Calculated properties

lead mercury telluride (PbHgTe2) (C2/m) (R-3m ordering) was studied in GGA-PBEsol, where its theoretical Eg equals 0.00 eV.

Within SevenNet-0 (machine-learned potential), Fe2Co5 (R-3m) is found to have a mean atomic volume of 10.3 Å³/atom.

Sc2IrNi2Pt intermetallic (P1) was studied in BEEF-vdW (remark: doubtful: it includes the strain energy of another functional's geometry), where its relative energy E_rel (reference: C2/m ordering) equals 18.34 meV per atom.

Within GGA-PBEsol, Heusler MnFe2Si is found to have an E_form of -0.42 eV per atom.

WCo6 intermetallic (I4/mmm) was studied in r²SCAN, where its ρ equals 10.97 g/cm³, its ⟨dNN⟩ equals 2.472 Å, its lattice parameter a equals 2.571 Å, its c equals 24.61 Å and its average distance from the Co site to its 8 nearest neighbors equals 2.482 Å.

Within HSE, Ag2 Hg1 Se2 Si1 Te2 (Pm) (-1.2% uniaxial strain parallel to [001]) is found to have a theoretical minimum vertical band gap of 0.582 eV.

Cu6NbVTe8 (P-4m2) was studied in MACE-MPA-0 (machine-learned potential), where its Hill-averaged shear modulus GH equals 20.46 GPa, its modulus of elasticity (Hill average) equals 49.65 GPa, its c11 equals 56.90 GPa, its c12 equals 13.98 GPa, its c13 equals 15.91 GPa and its c33 equals 54.58 GPa.

Within HSE12s+SOC, HfTi2Si3 (P-1) (remark: doubtful: it includes the strain energy of another functional's geometry) is found to have a relative energy E_rel (reference: C2 ordering) of -1.806 meV per atom.

Within revTPSS, Cl2 O1 Se1 (Pca21) (remark: doubtful: it includes the strain energy of another functional's geometry) is found to have an E_form of -0.44 eV per atom.

Within HSE, cesium copper arsenide (CsCuAs) (C2/m) ((100) biaxial strain, ε = -0.5%) (remark: doubtful: the k-mesh, or the interpolation on it, may be too coarse) is found to have a strain-induced change in total energy of 0.352 meV per atom and a mean in-plane stress (negative in compression) of -0.330 GPa.

Within GGA-PBEsol, RbNaPo (P4/nmm) is found to have a c33 of 23.81 GPa, a c44 of 6.69 GPa, a median of the optical transition energies of 4.037 eV, a polycrystalline Poisson's ratio ν (Hill average) of 0.286, a polycrystalline longitudinal elastic wave velocity vl of 2.400 km s⁻¹ and a transverse acoustic velocity vT in polycrystalline form of 1.314 km s⁻¹.

Within PBEsol+DMFT, manganese iron germanide (MnFeGe2) (P4/mmm) is found to have a max. long-lived d moment (PM state) of 0.669 μB, a largest unscreened (instantaneous) d-shell local moment of 2.015 μB and a mass enhancement factor of 1.617.

Al7P2Bi3Sb2 (Cm) was studied in r²SCAN, where its mean atomic volume equals 27.5 Å³/atom.

Sr4Ca2SnGeSe8 (C2/m) was studied in TASK, where its theoretical minimum vertical band gap equals 2.581 eV.

Within revTPSS, SnGeSi8 (Imm2) is found to have an E_form of 0.07 eV per atom.

Within PET-OMat-S (machine-learned potential), manganese dioxide (Pnnm) ((001) biaxial strain, ε = +1%) is found to have a strain-induced change in total energy of 1.964 meV per atom and a mean in-plane stress (negative in compression) of 3.162 GPa.

Within r²SCAN, Ir4CuNi3 intermetallic (Amm2) is found to have a mean atomic volume of 12.7 Å³/atom.

ordered Mg0.5Zn0.5Se (Pmc21) was studied in HSE06+BSE, where its n at 589 nm including e–h interaction equals 2.642.

C12H14Cl2N2O8 (P-1) was studied in HISS, where its theoretical minimum vertical band gap equals 5.317 eV.

Fe3Pt2 (I4/mmm) was studied in GGA-PBEsol, where its ρ equals 14.41 g/cm³, its ⟨dNN⟩ equals 2.489 Å, its lattice parameter a equals 2.823 Å, its c equals 16.13 Å and its average distance from the Pt site to its 8 nearest neighbors equals 2.696 Å.

Pb4 Se1 Te4 Zn1 (I4/mmm) was studied in GFN1-xTB (tight binding), where its mean atomic volume equals 28.9 Å³/atom.

PtLi7 intermetallic (Fm-3m) ((001) biaxial strain, ε = +1%) was studied in HSE (remark: doubtful: the k-mesh, or the interpolation on it, may be too coarse), where its density of states within about 0.2 eV of the Fermi energy equals 0.250 states/eV per atom.

Within SevenNet-l3i5 (machine-learned potential), C1 Cr1 Mo1 N1 (P3m1) ((0001) plane strained biaxially by +2%, remaining dimensions unchanged) is found to have a strain-induced change in total energy of 20.69 meV per atom and a mean in-plane stress (negative in compression) of 15.85 GPa.

Ti2NiZn5 intermetallic (I4/mmm) ((110) biaxial strain, ε = +1%) was studied in GGA-PBEsol, where its mean atomic volume equals 13.7 Å³/atom.

Within vdW-DF-cx, Ni4Cd3Al intermetallic (I4/mmm) is found to have an E_form of -0.11 eV per atom.

Mg1 Se1 Sn1 Te1 (P63mc) (at the lattice parameters of CdSnSeTe) was studied in vdW-DF, where its me* equals 0.38 m_0.

Within GGA-PBEsol, AuZnGa2 (Cmcm) is found to have an E_form of -0.13 eV per atom.

Au3Cu intermetallic (I4/mmm) was studied in DFT-LDA, where its density of states within about 0.2 eV of the Fermi energy equals 0.259 states/eV per atom and its avg. Fermi velocity vF equals 11.58 10⁵ m/s.

Co2NiCu intermetallic (P21/m) (+3% uniaxial strain parallel to [100]) was studied in GGA-PBEsol, where its longest Co–neighbour distance in the first coordination sphere equals 2.564 Å and its mean transverse normal strain equals -0.825 %.

Bi1 P1 S1 Sr4 (I4mm) (P = 1 GPa) was studied in PBEsol+D3(BJ), where its me* equals 0.08 m_0.

lead magnesium sulfide (Pb3MgS4) (Cmmm) was studied in HSE, where its theoretical Eg equals 0.77 eV.

Within rVV10, Fe3SnTe2 (P63/mmc) is found to have an E_form of 0.08 eV per atom.